{"compound": "clean (110) surface of NiAl", "system": "surface Al atom (bonded to 6 Ni and 3 Al, and to N of the adsorbate; 0.2 Å above the adsorbate-free surface's top heavy atom) beside intact adsorbed SiH2(NMe2)2, adsorption density 1.08 nm⁻²", "method": "r²SCAN+rVV10", "shortest Al–Ni bond length [Å]": 2.41, "longest Al–Ni bond [Å]": 2.63, "minimum Al–Al bond length [Å]": 2.91, "max. Al-Al bond distance [Å]": 2.94, "bond length between surface Al and adsorbate N [Å]": 2.16}